First-principles data

Calculations on Ge(TeO3)2 (P21/c, No. 14) with r2SCAN yield an rms atomic displacement of germanium per Cartesian direction at 298 K of 0.081 Å, an rms atomic displacement of tellurium per Cartesian direction at 298 K of 0.087 Å and an rms atomic displacement of oxygen per Cartesian direction at 298 K of 0.102 Å.

With r2SCAN+U, we obtain for V2SiO4 (Fd-3m, No. 227) an rms atomic displacement of vanadium per Cartesian direction at 298 K of 0.058 Å, an rms atomic displacement of silicon per Cartesian direction at 298 K of 0.053 Å and an rms atomic displacement of oxygen per Cartesian direction at 298 K of 0.066 Å.